DFT results

| formula | symmetry | functional | result |
|---|---|---|---|
| C8H12BrNO3 | P1 | r2SCAN+rVV10 | electron density of states mass 6.9 m_e; effective density of conduction states at 300 K 4.6e+20 per cm³; distance to the next conduction band 0.25 eV; hole density of states mass 16 m_e; effective density of valence states at 300 K 1.6e+21 per cm³; distance to the next valence band 0.31 eV |
| Cs2ZrAs2O6 | P-3m1 | r2SCAN | electron density of states mass 1.4 m_e; effective density of conduction states at 300 K 4e+19 per cm³; distance to the next conduction band 0.49 eV; hole mass 2.1 m_e; hole density of states mass 6.4 m_e; effective density of valence states at 300 K 4.1e+20 per cm³ |
| FePdTeO6 | P4_2nm | r2SCAN+U | electron density of states mass 3.1 m_e; effective density of conduction states at 300 K 1.4e+20 per cm³; distance to the next conduction band of its spin 0.13 eV; distance to the conduction bottom of the other spin 0.18 eV; hole mass 2.9 m_e; hole density of states mass 5.5 m_e |
| Sr3(AsO4)2 | P21/c | r2SCAN | electron density of states mass 0.48 m_e; effective density of conduction states at 300 K 8.4e+18 per cm³; distance to the next conduction band 1.33 eV; hole mass 28 m_e; hole density of states mass 28 m_e; effective density of valence states at 300 K 3.6e+21 per cm³ |
| Sr2YbMoO6 | P21/c | r2SCAN+U | electron density of states mass 12 m_e; effective density of conduction states at 300 K 1e+21 per cm³; distance to the next conduction band of its spin 0.00 eV; distance to the conduction bottom of the other spin 1.06 eV; hole mass 4.3 m_e; hole density of states mass 3.5 m_e |
| Rb2UTe3 | C2/m | r2SCAN+rVV10 | electron density of states mass 12 m_e; effective density of conduction states at 300 K 1e+21 per cm³; distance to the next conduction band of its spin 0.02 eV; hole mass 4.0 m_e; hole density of states mass 6.2 m_e; effective density of valence states at 300 K 3.9e+20 per cm³ |
| C2H6TeI2 | C2/c | r2SCAN+rVV10 | electron density of states mass 2.2 m_e; effective density of conduction states at 300 K 8.3e+19 per cm³; distance to the next conduction band 0.00 eV; hole mass 0.43 m_e; hole density of states mass 3.0 m_e; effective density of valence states at 300 K 1.3e+20 per cm³ |
| C15H12N2O | P-1 | r2SCAN+rVV10 | electron density of states mass 6.9 m_e; effective density of conduction states at 300 K 4.5e+20 per cm³; distance to the next conduction band 0.23 eV; hole mass 11 m_e; hole density of states mass 11 m_e; effective density of valence states at 300 K 9e+20 per cm³ |
| C15H9BrCrO3 | P-1 | r2SCAN+rVV10 | electron density of states mass 3.5 m_e; effective density of conduction states at 300 K 1.6e+20 per cm³; distance to the next conduction band 0.08 eV; hole density of states mass 19 m_e; effective density of valence states at 300 K 2e+21 per cm³; distance to the next valence band 0.00 eV |
| SrCrO4 | I4_1/amd | r2SCAN | electron density of states mass 1.5 m_e; effective density of conduction states at 300 K 4.6e+19 per cm³; distance to the next conduction band 0.30 eV; hole mass 5.6 m_e; hole density of states mass 7.2 m_e; effective density of valence states at 300 K 4.9e+20 per cm³ |
| BiAs3S6 | P2_1/m | r2SCAN+rVV10 | electron density of states mass 0.93 m_e; effective density of conduction states at 300 K 2.3e+19 per cm³; distance to the next conduction band 0.13 eV; hole mass 0.98 m_e; hole density of states mass 2.1 m_e; effective density of valence states at 300 K 7.6e+19 per cm³ |
| NaCr5Se8 | C2/m | r2SCAN | electron density of states mass 2.6 m_e; effective density of conduction states at 300 K 1.1e+20 per cm³; distance to the next conduction band of its spin 0.00 eV; distance to the conduction bottom of the other spin 0.57 eV; hole mass 1.0 m_e; hole density of states mass 1.9 m_e |
| RbIO3 | R3m | r2SCAN | electron density of states mass 1.0 m_e; effective density of conduction states at 300 K 2.5e+19 per cm³; distance to the next conduction band 0.00 eV; hole mass 1.2 m_e; hole density of states mass 1.2 m_e; effective density of valence states at 300 K 3.5e+19 per cm³ |
| Bi2Cu5B4O14 | P-1 | r2SCAN | electron density of states mass 9.0 m_e; effective density of conduction states at 300 K 6.7e+20 per cm³; distance to the next conduction band of its spin 0.09 eV; distance to the conduction bottom of the other spin 0.04 eV; hole mass 5.8 m_e; hole density of states mass 9.1 m_e |
| Ba3CeFe2O8 | P-3m1 | r2SCAN+U | electron density of states mass 28 m_e; effective density of conduction states at 300 K 3.7e+21 per cm³; distance to the next conduction band of its spin 0.06 eV; hole mass 8.2 m_e; hole density of states mass 9.7 m_e; effective density of valence states at 300 K 7.6e+20 per cm³ |
| Li3ScPu2Te6 | C2/m | r2SCAN+rVV10 | electron density of states mass 11 m_e; effective density of conduction states at 300 K 9.3e+20 per cm³; distance to the next conduction band of its spin 0.00 eV; hole mass 0.62 m_e; hole density of states mass 1.1 m_e; effective density of valence states at 300 K 2.9e+19 per cm³ |
| CaFe2(PO4)2(OH) | Pbam | r2SCAN+U | electron density of states mass 24 m_e; effective density of conduction states at 300 K 2.9e+21 per cm³; distance to the next conduction band of its spin 0.00 eV; hole density of states mass 23 m_e; effective density of valence states at 300 K 2.8e+21 per cm³; distance to the next valence band of its spin 0.00 eV |
| TlBiMnBr6 | P-31c | r2SCAN+U+rVV10 | electron density of states mass 3.4 m_e; effective density of conduction states at 300 K 1.6e+20 per cm³; distance to the next conduction band of its spin 0.01 eV; hole mass 1.6 m_e; hole density of states mass 2.3 m_e; effective density of valence states at 300 K 9e+19 per cm³ |
| Er6NiI10 | P-1 | r2SCAN+rVV10 | electron density of states mass 1.3 m_e; effective density of conduction states at 300 K 3.5e+19 per cm³; distance to the next conduction band 0.07 eV; hole mass 1.6 m_e; hole density of states mass 2.1 m_e; effective density of valence states at 300 K 7.6e+19 per cm³ |
| Li2Cu2NpS4 | C2/m | r2SCAN | electron density of states mass 2.8 m_e; effective density of conduction states at 300 K 1.2e+20 per cm³; distance to the next conduction band of its spin 0.07 eV; hole mass 1.3 m_e; hole density of states mass 2.4 m_e; effective density of valence states at 300 K 9.3e+19 per cm³ |
| solongoite (Ca2[B3O4(OH)4]Cl) | - | r2SCAN | electron density of states mass 0.57 m_e; effective density of conduction states at 300 K 1.1e+19 per cm³; distance to the next conduction band 0.51 eV; hole mass 10 m_e; hole density of states mass 7.4 m_e; effective density of valence states at 300 K 5e+20 per cm³ |
| BiIn2CrO6 | R3 | r2SCAN+U | electron density of states mass 2.6 m_e; effective density of conduction states at 300 K 1.1e+20 per cm³; distance to the next conduction band of its spin 0.33 eV; hole mass 5.8 m_e; hole density of states mass 5.3 m_e; effective density of valence states at 300 K 3.1e+20 per cm³ |
| Na4SnO4 | P-1 | r2SCAN | electron density of states mass 0.42 m_e; effective density of conduction states at 300 K 6.7e+18 per cm³; distance to the next conduction band 2.13 eV; hole mass 19 m_e; hole density of states mass 24 m_e; effective density of valence states at 300 K 3e+21 per cm³ |
| MgMn5Ti(PO4)6 | P1 | r2SCAN+U | electron density of states mass 3.1 m_e; effective density of conduction states at 300 K 1.4e+20 per cm³; distance to the next conduction band of its spin 0.64 eV; distance to the conduction bottom of the other spin 1.72 eV; hole mass 30 m_e; hole density of states mass 12 m_e |
| Rb2U2S5 | Cmce | r2SCAN+rVV10 | electron density of states mass 6.5 m_e; effective density of conduction states at 300 K 4.2e+20 per cm³; distance to the next conduction band of its spin 0.02 eV; hole mass 11 m_e; hole density of states mass 7.4 m_e; effective density of valence states at 300 K 5.1e+20 per cm³ |
| SrUVO6 | P312 | r2SCAN+U | electron density of states mass 4.7 m_e; effective density of conduction states at 300 K 2.5e+20 per cm³; distance to the next conduction band of its spin 0.00 eV; distance to the conduction bottom of the other spin 0.25 eV; hole mass 11 m_e; hole density of states mass 8.2 m_e |
| C11H9F3N4O2 | P-1 | r2SCAN+rVV10 | electron density of states mass 9.6 m_e; effective density of conduction states at 300 K 7.4e+20 per cm³; distance to the next conduction band 0.05 eV; hole mass 16 m_e; hole density of states mass 8.4 m_e; effective density of valence states at 300 K 6.1e+20 per cm³ |
| NaAgPbF6 | P4_2nm | r2SCAN | electron density of states mass 0.72 m_e; effective density of conduction states at 300 K 1.5e+19 per cm³; distance to the next conduction band 0.65 eV; hole mass 3.7 m_e; hole density of states mass 19 m_e; effective density of valence states at 300 K 2.1e+21 per cm³ |
| Ra2PtH4 | I4/mmm | r2SCAN | electron density of states mass 2.8 m_e; effective density of conduction states at 300 K 1.2e+20 per cm³; distance to the next conduction band 0.98 eV; hole mass 1.3 m_e; hole density of states mass 7.0 m_e; effective density of valence states at 300 K 4.6e+20 per cm³ |
| Sr8AsP3Br4 | R-3m | r2SCAN+rVV10 | electron density of states mass 1.0 m_e; effective density of conduction states at 300 K 2.5e+19 per cm³; distance to the next conduction band 0.00 eV; hole mass 3.1 m_e; hole density of states mass 4.8 m_e; effective density of valence states at 300 K 2.6e+20 per cm³ |
| Tl2ReCl4F2 | C2/m | r2SCAN+rVV10 | electron density of states mass 7.0 m_e; effective density of conduction states at 300 K 4.6e+20 per cm³; distance to the next conduction band of its spin 0.62 eV; hole mass 6.5 m_e; hole density of states mass 7.6 m_e; effective density of valence states at 300 K 5.2e+20 per cm³ |
| CsTl2InF6 | R-3m | r2SCAN | electron density of states mass 1.6 m_e; effective density of conduction states at 300 K 4.9e+19 per cm³; distance to the next conduction band 0.91 eV; hole mass 4.5 m_e; hole density of states mass 17 m_e; effective density of valence states at 300 K 1.8e+21 per cm³ |